formula, space group, theory, enthalpy of mixing ΔH_mix from the P42/m end members PtS and PtSe [meV/atom]
tetragonal ordered PtSe0.5S0.5, "P4_2, No. 77", HSE06, 33.02
Pt4Se3S, P-1, PBEsol, 3.217